According to r2SCAN+rVV10, the band of the Si-O stretch of O bonded to Si and Y (the higher in wavenumber of 2 such; one mode per cell) at the reacting site after the step Y-O-H* + HfCl4 → Y-O-HfCl3* + HCl (earlier: YCp3 binds at O-H and loses Cp as CpH, then H2O replaces the grafted group's Cp with OH, releasing CpH (twice)) on Q³ α-cristobalite SiO2(101) surface (4.9 SiOH nm⁻²) (1.6 nm² cell) (remark: not checked against measurements; one OH had gained or lost an atom beforehand, which the equation doesn't show; the product may have lower forms) has an IR intensity per cell from the dynamic dipole normal to the surface of 360 km/mol. According to r2SCAN+rVV10, the band of the O-H stretch of hydrogen-bonded OH bonded to Ga and In (one mode per cell) at the reacting site before the step O-ZrCl3* + H2O → O-ZrCl2(OH)* + HCl (earlier: ZrCl4 binds at O-H and loses Cl as HCl) on amorphous InGaZnO4 surface model (OH coverage = 6.9 nm⁻²) (1.2 nm² cell) (remark: not checked against measurements; one small patch, and a learned potential made the glass; other bonds also changed, which the equation doesn't show) has an IR intensity per cell from the dynamic dipole normal to the surface of 13 km/mol. According to PBEsol, the band of the O-H stretch of OH bonded to two Al (one mode per cell) at the reacting site after the step O-SiMe3* + AlMe3 → O-AlMe2* + SiMe4 (earlier: SiMe3(NMe2) binds at O-H and loses NMe2 as HNMe2) on hydroxyl-covered (0001) face of alpha-Al2O3 with 15.3 bridged OH groups/nm² (1.4 nm² cell) (remark: not checked against measurements; the product may have lower forms; rough, from few k-points) has an IR intensity per cell summed over both in-plane directions of 6.0 km/mol. At the r2SCAN+rVV10 level, the band of the bend of SiH bonded to three Si (2 modes per cell) at the reacting site after the step Si2H6(g) → Si2H5* + H* (at the two atoms of one dimer (bare Si and bare Si)) on H/Si(001)-(2×1) (fully covered apart from the reacting sites) (2.4 nm² cell) (remark: not checked against measurements; the product may have lower forms) shows an IR intensity per cell from the dynamic dipole normal to the surface of 0.5 km/mol. According to PBEsol, the band of the Ru-C stretch of CH3 bonded to Ru (one mode per cell) at the reacting site after the step InMe3 → InMe2* + Me* on Ru(0001), with a quarter layer of O in hcp hollows (2×2) (1.0 nm² cell) (remark: not checked against measurements; another conformer than in r2SCAN+rVV10; the product may have lower forms) has an IR intensity per cell from the dynamic dipole normal to the surface of 2.9 km/mol. At the PBEsol level, the band of the N-H stretch of NH bonded to Hf and N (one mode per cell) at the reacting site after the step N-HfCl3* + N2H4 → N-HfCl2(NHNH2)* + HCl (earlier: HfCl4 binds at N-H and loses Cl as HCl) on (0001)-oriented β-Si3N4 with 6.0 NH2 and 6.0 NH surface species per nm² (1.5 nm² cell) (remark: not checked against measurements; the product may have lower forms) shows an IR intensity per cell from the dynamic dipole normal to the surface of 0.3 km/mol. At the rev-vdW-DF2 level, the band of the antisymmetric deformation of CH3 bonded to three Mo (2 modes per cell) at the reacting site after the step AlMe3 → AlMe2* + Me* on bare Mo(110) surface (1.1 nm² cell) (remark: not checked against measurements; the product may have lower forms) shows an IR intensity per cell from the dynamic dipole normal to the surface of 1.9 km/mol.